At the PBEsol level, TiCr2AlC2 in P63/mmc (-2% uniaxial strain along [0001]) shows a density of states within about 0.4 eV of the Fermi level of 0.672 states/eV per atom, a spin polarisation near the Fermi level of 17.83 %, a largest spin moment on one atom of 0.693 μB, an energy relative to the unstrained cell of 3.812 meV/atom and a uniaxial stress, positive in tension of -5.995 GPa.

At the r2SCAN+rVV10 level, HfSn3S7Te in P3m1 shows a lattice constant a of 3.699 Å, a lattice constant c of 24.27 Å, a density of 5.120 g/cm³ and a mean distance to the nearest neighbour of 2.601 Å.

According to r2SCAN, Ir8Ge in I4/mmm has a volume of 14 Å³/atom.

According to rVV10, PtSnZrSe6 in P3m1 has a density of states within about 0.2 eV of the Fermi level of 0.143 states/eV per atom, a shear modulus (Hill average) of 21.00 GPa, a Young's modulus (Hill average) of 53.61 GPa, an elastic constant C11 of 113.7 GPa, an elastic constant C12 of 33.52 GPa and an elastic constant C13 of 20.53 GPa.

At the PBEsol level, Ni4Ti3RuGe4 in P3m1 shows a volume of 13 Å³/atom.

According to HSE06, SnMnTl4F12 in R-3m (at 2 GPa) has a theoretical band gap of 3.1 eV.

According to optB88-vdW+SOC, CoNi3S4 in P-43m has a density of states within about 0.2 eV of the Fermi level of 0.777 states/eV per atom, a largest spin moment on one atom of 0.869 μB and a largest orbital moment on one atom, in size of 0.006 μB.

According to PET-OMat-S (machine-learned potential), CuCa2Ge2 in C2/m has a shear modulus (Hill average) of 36.87 GPa, a Young's modulus (Hill average) of 90.19 GPa, a Poisson's ratio (Hill average) of 0.223, a longitudinal speed of sound in a polycrystal of 4.828 km/s, a transverse speed of sound in a polycrystal of 2.882 km/s and an elastic Debye temperature of 340.9 K.

According to LDA, C7H8N4Te in P2_1 has a mean electron effective mass of 4.65 m_e.

According to PET-OMat-S (machine-learned potential), Pd2Ge2TeSe in P2_1 has a lowest optical phonon at the zone centre (negative if imaginary) of 69.04 cm⁻¹.

At the HSE06 level, Ir5Ta4As5 in I-4 shows a density of 13.02 g/cm³, a mean distance to the nearest neighbour of 2.529 Å, a lattice constant a of 9.358 Å, a lattice constant c of 6.001 Å and a mean distance from the As site to its first shell of neighbours of 2.795 Å.

According to Vashishta (force field), 33R-SiC (+1.2% biaxial strain in the (10-10) plane) has an energy relative to the unstrained cell of 4.121 meV/atom and a mean in-plane stress, positive in tension of 5.157 GPa.

According to r2SCAN+rVV10, Pd2TiZrSi2 in R3m (+1.6% biaxial strain in the (11-20) plane) has a hole mass (harmonic mean over directions) of 0.679 m_e, an energy relative to the unstrained cell of 7.176 meV/atom and a mean in-plane stress, positive in tension of 4.033 GPa.

According to PET-OMat-S (machine-learned potential), CoAu7 in I4/mmm (remark: not the ground state) has a volume of 17 Å³/atom.

According to r2SCAN, PbHfSr2O6 in R3 (remark: doubtful) has a lowest optical phonon at the zone centre (negative if imaginary) of -39.67 cm⁻¹, a mean electronic relative permittivity of 4.470, a long-wavelength refractive index (mean over directions) of 2.114 and a birefringence (extraordinary less ordinary index) of -0.034.

At the v2-sregTM level, TiSe in P6_3/mmc (remark: doubtful) shows a mean Fermi velocity of 2.542 10⁵ m/s.